{"compound": "diamond(111), with one H on each top C atom", "system": "those unreacted C-H bonds that were held in place (11 per cell) around the step C-H* + Hf(NMe2)4 → C-Hf(NMe2)3* + HNMe2, 0.9 nm² cell", "method": "finite-field PBEsol", "remark": "not checked against measurements; each bond is taken as a local mode", "summed infrared intensity of their stretches (before the step, field normal to the surface) [km/mol]": 140}